Q: What does DFT (PBEsol) give for a (001)-oriented V$_4$SiSe$_8$ surface (space group No. 216) (5.0 Å film)?
A: The mean NN distance is 2.358 Å, the film thickness (nucleus to nucleus) is 3.055 Å and the shortest interatomic contact is 2.341 Å.

Q: What does DFT (PBEsol) give for a (11$\bar{2}$0)-oriented ScPtNiGa surface (space group No. 187) (10.4 Å film)?
A: The work function φ is 4.3 eV.

Q: What does HSE06 hybrid DFT give for a neutral Ni-on-Ta antisite (14-fold site) in Ta4Ni3 (space group Cmmm) (28-atom cell, Ni-rich) (remark: doubtful: it includes the strain energy of another functional's geometry)?
A: The formation energy E$_f$ is -0.1 eV.

Task: estimate the r2SCAN+SOC result for a (010)-oriented CaAgGe$_2$ surface (space group No. 11) (6.4 Å film).
Answer: work function φ 3.6 eV

Task: estimate the LAK result for Ta$_3$Nb$_4$CN$_6$ (space group No. 156).
Answer: average DOS within approximately ±0.4 eV of the Fermi level 0.241 states/eV per atom

Task: estimate the PBEsol+SOC result for a (001)-oriented B1 NpS surface (13.5 Å film).
Answer: work function φ 2.9 eV

Q: What does DFT-LDA give for In2BiSb3 (space group P-6m2) (remark: doubtful: it includes the strain energy of another functional's geometry)?
A: The alloy formation enthalpy from the P6/mmm parent compounds InBi$_2$ and InSb$_2$ is 3.778 meV atom⁻¹.

Task: estimate the HLE17 result for the (010) surface of SrVO3 (space group P21/m) (4.0 Å film).
Answer: largest local spin magnetic moment μ$_{spin}$ 1.051 Bohr magnetons

Task: estimate the HSE06 hybrid DFT result for Fe2ZnAl (space group I-4m2).
Answer: average DOS within approximately ±0.2 eV of the Fermi level 0.331 states/eV per atom, spin polarisation in the vicinity of the Fermi level -50.15 % and largest local spin magnetic moment μ$_{spin}$ 2.977 Bohr magnetons

Q: What does BEEF-vdW give for a neutral rhodium vacancy (V$_{Rh}$) in Ti$_2$Rh (space group No. 63) (36-atom cell, Ti-rich) (remark: doubtful: it includes the strain energy of another functional's geometry)?
A: The formation energy E$_f$ is 1.0 eV.

Q: What does r2SCAN+rVV10 give for a neutral zinc vacancy (V$_{Zn}$) (site 2 of 4) in YPd$_4$Zn$_8$ (space group No. 12) (26-atom cell)?
A: The average DOS within approximately ±0.4 eV of the Fermi level is 0.412 states/eV per atom.

Task: estimate the AM05 result for phosphorus-site tellurium (Te$_{P}$) in Al$_2$PBi (space group No. 122) (1 in 8) (remark: doubtful: it includes the strain energy of another functional's geometry).
Answer: energy of substitution 1.1 eV